At the HSE06 + transition-state theory with r2SCAN prefactors level, H_i in amorphous InGaZnO₄ with a low mass density of 5.24 g/cm³ (independent structural model 7 with 168 atoms) (remark: a learned potential made the glass; the activation energy is too high, to judge by measurements) shows an Arrhenius Ea of defect diffusivity D, charge +1, 100–400 °C of 1.11 eV and a log D0 (base 10, D0 in cm²/s) from the Arrhenius relation D = D0 exp(-Ea/kT), q = +1, 100 to 400 °C of -2.0.